Computed values

compound, space group, functional, mean atomic volume [Å³ per atom]
orthorhombic HgPbSe2, #26, DFT (PBEsol), 32.2